Simulation summary

Within hybrid DFT (HSE06), BeHg3SeTe3 (Amm2) (at 1 GPa) is found to have a calculated smallest direct gap of 0.569 eV and a median energy of the optical transitions of 4.004 eV.